Calculated properties

r2SCAN run on Na4BrF3 [Pm-3m] (remark: doubtful: the cell and its end members may not have kept one structure) finished: formation energy referenced to the Fm-3m phases of NaF and NaBr = 229.1 meV per atom